Relaxed structures from a DFT study of Zn on Al's site at the Al core of the 90° Shockley partial in AlAs (F-43m)

They can include metastable forms and reference structures, such as a clean host or a free molecule. Learned potentials proposed many of the starting structures, and made any amorphous part.

The defect in the dipole's cell (Al287As288Zn, net moment 1 μB), relaxed in r2SCAN:
576
Lattice="19.6482 -19.728 0.0167 22.0094 19.728 -0.0284 0 0 16.0645" pbc="T T T"
Al 22.739 -16.025 0.014
As 15.682 -13.559 0.011
As 22.634 -13.562 0.008
Al 18.009 -12.734 0.011
As 10.991 -10.263 0.023
As 17.979 -10.271 0.007
Al 20.302 -9.452 0.005
As 20.342 -6.989 0.004
As 27.229 -6.999 0.001
Al 22.66 -6.161 0.001
Al 29.538 -6.215 0.021
Al 8.614 -6.084 0.018
As 36.279 -3.798 -0.007
As 22.795 -3.697 -0.003
As 29.606 -3.747 0.017
As 8.535 -3.645 0.022
Al 3.822 -2.867 0.013
Al 18.204 -2.882 -0.003
Al 1.112 0.416 0.015
Al 8.019 0.438 0.048
As 35.475 2.832 0.01
As 21.188 2.873 -0.008
Al 16.664 3.736 -0.006
Al 23.519 3.715 -0.008
Al 37.802 3.708 -0.014
As 30.652 6.119 0.039
As 16.737 6.182 0.003
As 23.632 6.172 -0.002
Al 19.039 6.991 -0.002
Al 25.963 6.991 0.005
Al 32.99 6.979 0.005
As 12.156 9.427 -0.011
As 19.062 9.445 0.005
As 26 9.453 0.001
Al 14.458 10.218 0.027
Al 21.364 10.279 -0.004
Al 28.328 10.286 0.013
As 21.324 12.739 -0.007
As 28.307 12.747 -0.004
Al 16.722 13.482 -0.003
Al 23.634 13.567 -0.01
As 23.515 16.026 -0.022
Al 18.887 16.828 -0.022
As 3.449 -0.418 0.074
Al 30.635 3.639 0.1
As 14.431 12.664 0.074
Al 31.922 -3.019 0.231
Al 14.041 0.608 0.158
As 32.478 -0.611 0.744
Al 11.485 0.628 1.506
As 34.78 -0.617 1.751
As 12.273 -3.607 1.869
As 28.85 -0.472 1.941
Al 24.367 0.43 1.932
As 10.957 2.979 1.937
As 16.98 -16.845 2.014
Al 19.295 -16.016 2.018
As 19.175 -13.559 2.016
As 26.063 -13.518 1.993
Al 14.481 -12.761 2.02
Al 21.487 -12.738 2.014
As 14.477 -10.282 2.014
As 21.453 -10.278 2.01
As 28.336 -10.271 1.997
Al 30.651 -9.522 2.009
Al 9.831 -9.388 2.034
Al 16.813 -9.45 2.017
Al 23.758 -9.448 2.01
As 30.643 -7.088 2.015
As 16.858 -6.981 2.019
As 23.79 -6.99 2.007
As 9.848 -6.901 2.018
Al 19.194 -6.165 2.013
Al 26.098 -6.184 2.005
Al 12.207 -6.06 1.967
As 5.032 -3.665 2.033
As 19.334 -3.701 2.015
As 26.198 -3.721 1.999
Al 35.152 -3.049 2.018
Al 14.663 -2.875 1.994
Al 21.671 -2.864 2.001
Al 28.503 -2.932 2.016
Al 7.371 -2.804 2.033
As 15.18 -0.438 2.05
As 22.015 -0.411 1.983
Al 17.49 0.409 2.008
Al 39.326 0.431 1.969
As 4.231 2.868 2.001
As 17.747 2.865 2.002
As 24.691 2.879 1.989
Al 34.199 3.59 2.021
Al 20.059 3.702 2.002
Al 27.058 3.685 2.001
Al 6.488 3.764 1.969
Al 13.233 3.806 1.998
As 34.15 6.084 2.003
As 13.292 6.236 2.005
As 20.171 6.16 2.007
As 27.14 6.152 2.008
Al 8.709 7.017 1.959
Al 15.603 6.987 2.015
Al 22.482 6.999 2.006
As 15.612 9.43 2.031
As 22.521 9.461 2.007
As 29.517 9.451 2.021
Al 17.908 10.251 2.014
Al 24.84 10.292 2.007
As 17.868 12.705 2.016
As 24.813 12.756 2.001
Al 20.159 13.546 2.002
Al 27.138 13.599 2.002
As 20.04 16.005 1.987
Al 22.329 16.848 1.984
As 21.994 19.303 1.985
Al 32.934 -6.309 2.123
Al 4.669 0.422 2.05
Al 29.487 6.968 2.05
As 7.056 -0.341 2.164
As 31.765 2.785 2.155
As 32.892 -3.872 2.266
Al 31.08 0.415 2.477
As 11.803 -0.415 3.73
Al 11.215 -2.817 3.916
As 38.118 -0.425 3.919
Al 27.701 0.419 3.896
Al 35.741 0.418 3.888
As 20.445 -16.854 4.024
Al 22.747 -16.026 4.028
As 15.679 -13.569 4.023
As 22.63 -13.569 4.022
Al 18.007 -12.742 4.022
Al 24.926 -12.74 4.018
As 10.993 -10.275 4.034
As 17.982 -10.28 4.02
As 24.884 -10.288 4.016
Al 20.303 -9.458 4.018
Al 27.186 -9.492 4.009
Al 13.322 -9.41 4.02
As 27.186 -7.052 4.014
As 20.346 -6.996 4.015
As 13.346 -6.929 4.003
Al 29.5 -6.339 4.023
Al 22.66 -6.163 4.013
Al 15.699 -6.129 4.027
Al 8.691 -6.009 4.029
As 29.493 -3.919 4.007
As 36.285 -3.774 4.048
As 15.814 -3.658 4.037
As 22.789 -3.703 4.007
As 8.716 -3.495 4.034
Al 3.796 -2.875 4.026
Al 18.188 -2.864 4.021
Al 25.105 -2.877 4.003
As 3.456 -0.42 4.013
As 25.399 -0.421 3.973
Al 1.134 0.42 3.997
Al 20.894 0.421 4.011
As 28.212 2.842 4.031
As 14.325 2.873 3.979
As 21.199 2.873 4.006
As 35.453 2.859 4.009
As 7.558 3.014 4.003
Al 16.624 3.692 4.012
Al 23.531 3.711 4
Al 37.798 3.7 3.987
Al 9.848 3.802 3.983
As 16.721 6.149 4.021
As 9.852 6.242 3.964
As 23.645 6.174 4.009
Al 12.152 7.019 4.012
Al 19.025 6.973 4.015
Al 25.976 7.004 4.013
Al 32.992 6.965 4.019
As 19.054 9.429 4.018
As 12.149 9.455 4.017
As 26.023 9.475 4.012
Al 14.464 10.206 4.047
Al 21.356 10.269 4.015
Al 28.356 10.324 4.02
As 21.317 12.729 4.01
As 28.363 12.808 4.007
Al 16.723 13.496 4.032
Al 23.625 13.559 4.006
As 23.498 16.016 3.996
Al 18.883 16.849 3.986
As 18.54 -0.413 4.055
Al 14.08 0.409 4.061
As 30.648 6.112 4.082
As 14.448 12.642 4.09
Al 30.621 3.631 4.15
Al 31.703 -3.044 4.269
Al 8.035 0.611 4.273
As 31.188 -0.624 4.803
Al 10.348 0.607 5.402
As 28.875 -0.617 5.778
As 34.809 -0.482 5.928
Al 39.307 0.419 5.937
As 10.979 2.938 5.946
As 16.96 -16.856 6.025
Al 19.282 -16.028 6.031
As 19.167 -13.569 6.032
As 26.06 -13.523 6.04
Al 14.517 -12.727 6.034
Al 21.48 -12.747 6.031
As 14.497 -10.261 6.023
As 21.445 -10.287 6.028
As 28.336 -10.271 6.019
Al 23.749 -9.458 6.022
Al 30.646 -9.502 6.044
Al 9.833 -9.401 6.042
Al 16.829 -9.443 6.027
As 16.874 -6.981 6.02
As 23.775 -7.003 6.023
As 9.844 -6.911 6.039
Al 19.206 -6.164 6.022
Al 26.084 -6.212 6.023
Al 12.196 -6.069 6.024
As 26.159 -3.76 6.02
As 5.011 -3.702 6.025
As 19.347 -3.704 6.017
As 12.252 -3.579 6.031
Al 28.467 -3.038 6.004
Al 21.68 -2.866 6.017
Al 35.127 -2.946 6.037
Al 7.33 -2.817 6.027
As 22.023 -0.415 6.013
Al 24.345 0.442 5.996
As 4.215 2.872 6.028
As 17.744 2.862 6.019
As 24.674 2.889 6.015
Al 13.262 3.735 5.995
Al 20.059 3.694 6.014
Al 27.029 3.708 6.016
Al 6.484 3.755 6.037
As 13.289 6.185 6.004
As 20.172 6.156 6.021
As 27.131 6.17 6.027
As 34.198 6.161 6.026
Al 8.709 7.012 5.986
Al 15.592 6.973 6.032
Al 22.484 6.991 6.017
As 22.519 9.452 6.02
As 29.512 9.466 6.036
Al 17.909 10.237 6.028
Al 24.838 10.279 6.019
As 17.878 12.688 6.028
As 24.803 12.74 6.013
Al 20.161 13.552 6.015
Al 27.126 13.571 6.01
As 20.039 16.016 5.998
Al 22.33 16.855 6.001
As 22.011 19.315 5.974
As 30.641 -7.063 6.052
Al 32.943 -6.3 6.11
Al 14.664 -2.807 6.061
As 6.75 -0.416 6.108
Al 4.478 0.409 6.066
Al 17.372 0.415 6.069
Al 34.276 3.699 6.052
Al 29.475 6.989 6.065
As 15.609 9.42 6.052
As 32.909 -3.86 6.197
As 14.992 -0.356 6.187
As 31.943 2.835 6.174
Al 32.596 0.457 6.489
As 10.219 -0.411 7.688
Al 10.842 -2.794 7.941
As 25.554 -0.414 7.947
Al 27.938 0.424 7.913
Al 35.966 0.398 7.889
As 20.433 -16.857 8.043
Al 22.732 -16.026 8.047
As 15.683 -13.564 8.044
As 22.631 -13.563 8.041
Al 18.01 -12.737 8.043
Al 24.919 -12.7 8.033
As 17.982 -10.274 8.039
As 24.896 -10.249 8.032
Al 20.304 -9.453 8.037
Al 27.205 -9.451 8.025
Al 13.329 -9.431 8.034
As 13.372 -6.959 8.011
As 20.345 -6.989 8.035
As 27.229 -6.997 8.033
Al 15.721 -6.154 8.03
Al 22.662 -6.16 8.033
As 36.278 -3.798 8.025
As 15.857 -3.696 8.025
As 22.798 -3.695 8.028
As 29.606 -3.746 8.049
Al 3.821 -2.866 8.045
Al 18.214 -2.874 8.029
Al 25.117 -2.862 8.021
As 18.583 -0.43 8.018
As 38.27 -0.435 7.977
Al 1.106 0.414 8.049
Al 20.899 0.423 8.009
As 35.475 2.831 8.043
As 7.625 2.875 8.014
As 21.196 2.876 8.025
As 28.241 2.863 8.003
As 14.405 3.013 8.018
Al 23.524 3.717 8.024
Al 37.804 3.705 8.019
Al 9.876 3.769 7.957
Al 16.687 3.758 8.03
As 9.851 6.213 7.984
As 16.755 6.199 8.038
As 23.636 6.174 8.03
Al 12.156 6.985 8.012
Al 19.051 7.004 8.032
Al 25.966 6.992 8.037
Al 32.991 6.975 8.037
As 12.153 9.425 8.022
As 19.068 9.455 8.038
As 26.002 9.455 8.033
Al 21.369 10.284 8.029
Al 28.331 10.283 8.045
As 21.326 12.743 8.025
As 28.303 12.746 8.028
Al 16.721 13.482 8.03
Al 23.635 13.568 8.022
As 23.516 16.027 8.01
Al 18.886 16.828 8.011
As 10.991 -10.266 8.056
Al 29.538 -6.215 8.054
Al 8.618 -6.126 8.052
As 8.52 -3.67 8.053
As 3.442 -0.419 8.109
Al 7.928 0.397 8.077
Al 30.634 3.638 8.131
As 30.652 6.119 8.071
Al 14.456 10.217 8.06
As 14.43 12.664 8.106
Al 31.922 -3.019 8.263
Al 13.97 0.613 8.282
As 32.478 -0.611 8.777
Al 11.646 0.603 9.398
As 34.78 -0.617 9.784
As 12.263 -3.578 9.889
As 16.98 -16.846 10.048
As 19.176 -13.56 10.05
As 26.063 -13.525 10.023
Al 21.487 -12.738 10.048
As 14.48 -10.286 10.045
As 21.453 -10.278 10.043
As 28.334 -10.27 10.027
Al 16.816 -9.453 10.048
Al 30.649 -9.522 10.041
Al 23.758 -9.447 10.043
As 30.643 -7.087 10.047
As 16.863 -6.984 10.049
As 23.79 -6.989 10.04
Al 19.198 -6.164 10.044
Al 26.098 -6.182 10.038
Al 12.2 -6.063 9.989
As 19.341 -3.7 10.044
As 26.197 -3.719 10.032
Al 21.676 -2.861 10.032
Al 28.503 -2.931 10.048
Al 14.703 -2.828 10.015
As 28.848 -0.471 9.973
As 22.023 -0.409 10.014
Al 24.372 0.431 9.964
Al 39.329 0.431 10.005
As 4.225 2.866 10.033
As 10.966 2.933 9.953
As 17.769 2.868 10.036
As 24.693 2.88 10.023
Al 20.07 3.706 10.038
Al 27.059 3.686 10.034
Al 6.486 3.753 9.997
Al 13.23 3.797 9.999
As 34.15 6.084 10.037
As 13.294 6.232 10.036
As 20.179 6.164 10.04
As 27.141 6.154 10.041
Al 8.707 7.018 9.986
Al 15.602 6.988 10.044
Al 22.488 7.002 10.04
As 22.524 9.463 10.039
Al 17.909 10.253 10.047
Al 24.842 10.292 10.041
As 17.869 12.707 10.048
As 24.814 12.756 10.034
Al 20.16 13.548 10.034
Al 27.138 13.595 10.041
As 20.04 16.007 10.02
Al 22.329 16.848 10.017
As 21.999 19.304 10.025
Al 19.295 -16.017 10.053
Al 14.482 -12.765 10.052
Al 9.833 -9.396 10.069
As 9.847 -6.906 10.059
As 5.037 -3.67 10.062
Al 35.151 -3.049 10.051
Al 7.369 -2.8 10.104
As 15.274 -0.428 10.084
Al 4.652 0.419 10.094
Al 17.545 0.406 10.056
Al 34.199 3.589 10.054
Al 29.488 6.968 10.083
As 15.613 9.432 10.063
As 29.517 9.451 10.055
Al 32.934 -6.309 10.156
As 7.031 -0.348 10.221
As 31.764 2.785 10.187
As 32.892 -3.871 10.299
Al 31.079 0.415 10.508
As 11.788 -0.394 11.708
Al 27.701 0.419 11.93
Al 35.741 0.418 11.92
Al 24.927 -12.741 12.046
As 24.884 -10.288 12.047
Al 27.186 -9.492 12.04
Al 13.322 -9.406 12.044
As 27.185 -7.052 12.046
As 20.346 -6.995 12.048
As 13.345 -6.924 12.022
Al 22.659 -6.162 12.046
As 29.492 -3.918 12.039
As 22.789 -3.701 12.041
Al 18.194 -2.863 12.047
Al 25.105 -2.876 12.036
Al 11.229 -2.784 11.98
As 25.399 -0.42 12.008
As 38.118 -0.425 11.953
Al 1.141 0.421 12.04
Al 14.078 0.39 12.041
As 14.323 2.863 11.99
As 21.205 2.875 12.044
As 35.453 2.859 12.042
As 7.56 3.01 12.03
Al 16.619 3.688 12.031
Al 23.535 3.713 12.036
Al 37.799 3.7 12.021
Al 9.852 3.799 11.968
As 16.722 6.146 12.049
As 9.852 6.242 11.987
As 23.648 6.176 12.043
Al 12.15 7.02 12.034
Al 19.024 6.973 12.045
Al 25.978 7.005 12.047
As 19.055 9.429 12.049
As 12.149 9.456 12.048
As 26.025 9.476 12.045
Al 21.357 10.27 12.047
As 21.318 12.73 12.042
As 28.366 12.811 12.043
Al 23.626 13.56 12.039
As 23.501 16.018 12.026
Al 18.883 16.849 12.019
As 20.447 -16.854 12.059
Al 22.75 -16.027 12.063
As 15.68 -13.568 12.056
As 22.631 -13.57 12.056
Al 18.007 -12.741 12.055
As 10.993 -10.273 12.07
As 17.982 -10.28 12.053
Al 20.303 -9.457 12.051
Al 29.5 -6.339 12.055
Al 15.701 -6.131 12.052
Al 8.694 -6.004 12.075
As 36.285 -3.774 12.081
As 15.821 -3.664 12.055
As 8.725 -3.492 12.08
Al 3.799 -2.875 12.06
As 3.467 -0.419 12.068
As 18.582 -0.417 12.1
Al 20.92 0.421 12.055
As 28.212 2.842 12.065
As 30.648 6.112 12.115
Al 32.992 6.966 12.052
Al 14.464 10.207 12.078
Al 28.357 10.326 12.056
As 14.449 12.643 12.123
Al 16.723 13.497 12.065
Al 30.622 3.632 12.183
Al 31.703 -3.044 12.301
Al 8.056 0.61 12.312
As 31.188 -0.624 12.835
Al 10.382 0.627 13.42
As 28.875 -0.618 13.811
As 28.338 -10.271 14.05
Al 12.203 -6.045 14.045
Al 28.467 -3.038 14.037
As 34.807 -0.482 13.959
Al 24.35 0.442 14.036
Al 39.307 0.42 13.97
As 17.732 2.861 14.048
As 10.967 2.967 13.953
Al 13.246 3.744 13.983
Al 20.053 3.693 14.047
As 13.29 6.19 14.03
Al 8.713 7.013 14.01
Al 22.482 6.99 14.05
As 24.804 12.741 14.045
Al 20.162 13.552 14.048
Al 27.128 13.576 14.048
As 20.041 16.015 14.03
Al 22.332 16.855 14.033
As 22.01 19.314 14.009
As 16.961 -16.854 14.058
Al 19.284 -16.027 14.065
As 19.167 -13.567 14.066
As 26.063 -13.518 14.07
Al 14.516 -12.722 14.064
Al 21.481 -12.746 14.064
As 14.494 -10.255 14.052
As 21.444 -10.286 14.061
Al 23.749 -9.458 14.053
Al 30.647 -9.502 14.075
Al 9.833 -9.389 14.078
Al 16.827 -9.441 14.059
As 30.641 -7.063 14.084
As 16.87 -6.98 14.052
As 23.775 -7.003 14.056
As 9.85 -6.901 14.078
Al 32.943 -6.3 14.142
Al 19.203 -6.164 14.055
Al 26.083 -6.213 14.056
As 26.158 -3.76 14.053
As 5.011 -3.696 14.056
As 19.343 -3.705 14.05
As 12.267 -3.586 14.053
Al 21.678 -2.867 14.052
Al 35.127 -2.946 14.07
Al 7.339 -2.829 14.09
Al 14.643 -2.85 14.076
As 22.032 -0.418 14.059
Al 4.518 0.413 14.113
Al 17.385 0.412 14.09
As 4.225 2.873 14.062
As 24.677 2.889 14.051
Al 27.03 3.709 14.051
Al 34.276 3.7 14.084
Al 6.491 3.762 14.061
As 20.168 6.155 14.053
As 27.132 6.171 14.061
As 34.197 6.163 14.059
Al 15.593 6.974 14.056
Al 29.476 6.991 14.098
As 15.61 9.42 14.083
As 22.518 9.451 14.053
As 29.514 9.468 14.07
Al 17.909 10.237 14.059
Al 24.837 10.28 14.053
As 17.878 12.688 14.06
As 32.909 -3.859 14.229
As 6.801 -0.412 14.169
As 14.998 -0.386 14.17
As 31.943 2.836 14.206
Al 32.595 0.457 14.521
As 10.335 -0.404 15.714
Al 27.94 0.423 15.947
Al 35.964 0.399 15.92
As 13.366 -6.956 16.041
Zn 10.877 -2.833 15.981
As 25.557 -0.416 15.984
As 38.267 -0.436 16.008
Al 20.887 0.421 16.046
As 7.628 2.898 16.049
As 28.242 2.863 16.037
As 14.345 3.012 16.044
Al 9.876 3.785 15.971
As 9.854 6.224 16.016
Al 12.159 6.989 16.04
As 20.438 -16.856 16.075
Al 24.921 -12.698 16.064
As 24.897 -10.248 16.064
Al 27.207 -9.454 16.057
Al 13.327 -9.423 16.065
Al 15.713 -6.153 16.063
As 15.848 -3.695 16.059
Al 25.116 -2.863 16.055
As 18.564 -0.434 16.056
